Simulation summary

compound, theory, result
"In-for-Si substitution at plane 3, site 4 (4-fold coordinated by Si) in a-Ti0.50Si0.50-on-Si contact sample 8", "r2SCAN (VASP, relaxed, spin orbit: False)", segregation energy from the bulk -0.641 eV; shift of the electron barrier 0.511 eV; volume added by the dopant 6.98 Å³
"Ga-doped a-Ti0.50(Si,Ge)0.50/Si0.5Ge0.5 interface (sample 9, dopant on Si site 3 of the film, next to 6 Ti, 1 Ge and 1 Si)", "PET-MAD (a learned potential, unrelaxed)", segregation energy from the bulk 0.11 eV